## Ti5Co3 (No. 123), Ni replacing Co (Ni_Co) (13-fold site), 1 in 12
r2SCAN results
density of states within about 0.4 eV of the Fermi level: 0.779 states/eV per atom
spin polarisation near the Fermi level: 15.50 %
net spin moment of the cell: 7.446 μB
largest spin moment on one atom: 1.370 μB

## La2Zn2Al3 (No. 11)
LDA results
density of states within about 0.4 eV of the Fermi level: 0.623 states/eV per atom

## In2Se (P63/mmc), Cd substituting for In, 1 in 16
r2SCAN results
density of states within about 0.4 eV of the Fermi level: 0.207 states/eV per atom

## TaNbCN (No. 156), Pb replacing Ta (Pb_Ta) (next to 6 C), 1 in 12
EV93 results
density of states within about 0.4 eV of the Fermi level: 0.370 states/eV per atom

## Mg4Pt3 (No. 166), Au replacing Pt (Au_Pt) (14-fold site), 1 in 12
PBEsol results
density of states within about 0.4 eV of the Fermi level: 0.324 states/eV per atom

## LaPtAlSi2 (No. 107)
HSE06 results
density of states within about 0.4 eV of the Fermi level: 0.273 states/eV per atom

## Y6Si2SbTe3 (P-1), neutral Sb-on-Si antisite, 36-atom cell
r2SCAN results
density of states within about 0.4 eV of the Fermi level: 0.264 states/eV per atom

## MoIr5RhGa (Pmmm)
vdW-DF-cx results
density of states within about 0.4 eV of the Fermi level: 0.651 states/eV per atom

## HfTi4NbN6 (No. 99), neutral Ti on the Nb site (Ti_Nb), 48-atom cell
r2SCAN+SOC results
density of states within about 0.4 eV of the Fermi level: 0.409 states/eV per atom

## Ta2GaC (No. 160), Zn replacing Ga (Zn_Ga), 25% Zn
optPBE-vdW results
density of states within about 0.4 eV of the Fermi level: 0.326 states/eV per atom

## Pd5Au2Cu (No. 55)
r2SCAN+SOC results
density of states within about 0.4 eV of the Fermi level: 0.992 states/eV per atom

## MgSc4In3 (No. 51), Zr replacing Sc (Zr_Sc) (site 2 of 2), 1 in 16
r2SCAN results
density of states within about 0.4 eV of the Fermi level: 0.737 states/eV per atom

## HfZrSe2Te2 (P-3m1), neutral Hf-on-Zr antisite, 48-atom cell
r2SCAN+rVV10 results
density of states within about 0.4 eV of the Fermi level: 0.153 states/eV per atom

## Y5Ni2Sn (No. 69), neutral Sn vacancy (V_Sn), 32-atom cell
HISS results
density of states within about 0.4 eV of the Fermi level: 0.770 states/eV per atom

## Ca2TaIr4Si3 (P-4m2), neutral Si-on-Ir antisite (site 1 of 3), 30-atom cell
PBEsol results
density of states within about 0.4 eV of the Fermi level: 0.518 states/eV per atom

## Ti2Ir6B (No. 123), neutral Ir on the Ti site (Ir_Ti), 36-atom cell
PBEsol results
density of states within about 0.4 eV of the Fermi level: 0.598 states/eV per atom

## HfRhP (P31m), neutral P vacancy (next to 3 Hf and 6 Rh), 27-atom cell
r2SCAN results
density of states within about 0.4 eV of the Fermi level: 0.428 states/eV per atom

## ordered Ba0.5Sr0.5GaAl (No. 99), Ge replacing Ga (Ge_Ga) (site 1 of 2), 1 in 8
HSE06 results
density of states within about 0.4 eV of the Fermi level: 0.266 states/eV per atom

## CuIn2S2Se2 (No. 5), As replacing Se (As_Se), 1 in 10
r2SCAN results
density of states within about 0.4 eV of the Fermi level: 0.539 states/eV per atom

## NbMo3Se8 (P-6m2)
r2SCAN+D3(BJ) results
density of states within about 0.4 eV of the Fermi level: 0.223 states/eV per atom

## YSi (yttrium monosilicide) (No. 11)
r2SCAN+SOC results
density of states within about 0.4 eV of the Fermi level: 0.492 states/eV per atom

## cubic Laves phase NbCo2, Bi replacing Co (Bi_Co), 1 in 16
LDA results
density of states within about 0.4 eV of the Fermi level: 1.471 states/eV per atom

## PdAu4In2 (Cmmm), neutral Au vacancy (site 1 of 2), 28-atom cell
HSE06 results
density of states within about 0.4 eV of the Fermi level: 0.309 states/eV per atom

## Co4Pd3Ni3 (No. 156), Zn replacing Pd (Zn_Pd) (site 3 of 3), 16.7% Zn
HISS results
remark: doubtful: the cells may be in different spin or electronic states, so their differences needn't come from the stated change
density of states within about 0.4 eV of the Fermi level: 0.283 states/eV per atom
spin polarisation near the Fermi level: -19.26 %
net spin moment of the cell: 22.74 μB
largest spin moment on one atom: 2.348 μB

## BaSrAgCuO4 (No. 47)
PBEsol results
density of states within about 0.4 eV of the Fermi level: 0.236 states/eV per atom
shear modulus (Hill average): 56.49 GPa
Young's modulus (Hill average): 144.0 GPa
energy of mixing from Sr2AgCuO4 and Ba2AgCuO4 in the P4/mmm structure: 5.363 meV/atom
Poisson's ratio (Hill average): 0.274
longitudinal speed of sound in a polycrystal: 5.271 km/s

## Ti3TaRu4 (P4/mmm)
r2SCAN+D3(BJ)+SOC results
density of states within about 0.4 eV of the Fermi level: 0.568 states/eV per atom

## TaPd (No. 129), Pt replacing Pd (Pt_Pd), 1 in 16
PBEsol results
density of states within about 0.4 eV of the Fermi level: 0.596 states/eV per atom

## AgTeF6 (No. 225)
PBEsol results
density of states within about 0.4 eV of the Fermi level: 0.158 states/eV per atom

## YNi2Zn (Pmma), Pd substituting for Ni (11-fold site), 25% Pd
rVV10 results
density of states within about 0.4 eV of the Fermi level: 0.699 states/eV per atom

## RuIr2Cu2Al4 (No. 5), Fe replacing Ru (Fe_Ru), 1 in 4
PBEsol results
density of states within about 0.4 eV of the Fermi level: 0.622 states/eV per atom
spin polarisation near the Fermi level: -0.49 %
net spin moment of the cell: 3.084 μB
largest spin moment on one atom: 1.827 μB

## In8GaSn6 (No. 148)
r2SCAN results
remark: doubtful: it relaxed to a cell whose proportions differ from the given one's by over 8%
density of states within about 0.4 eV of the Fermi level: 0.422 states/eV per atom

## ordered Sr0.375Ca0.625 (No. 65)
r2SCAN+rVV10 results
density of states within about 0.4 eV of the Fermi level: 1.109 states/eV per atom